DFT results

interstitial N at the coincidence interface of tetragonal MoSi2(110) with O-terminated α-quartz SiO2(0001) (one impurity atom per 1.59 nm², near-coincidence match of 9:7 surface cells, in-plane rotation 19°, misfit accommodated by straining SiO₂ 4.4% and 4%) was studied in r²SCAN (remark: this method missed its lab check; an idealized interface, with no sites tried inside the SiO2; the partner has distorted; the conductor would break within itself first; the fracture surfaces are metastable; the bare oxygen-rich face may have a lower form), where its change in Griffith work of interfacial separation per solute atom (Rice-Wang, negative if embrittling), solute on the MoSi₂ fracture surface equals -0.36 eV and its change in work of separation per unit area, solute on the MoSi₂ fracture surface equals -0.04 J m-2.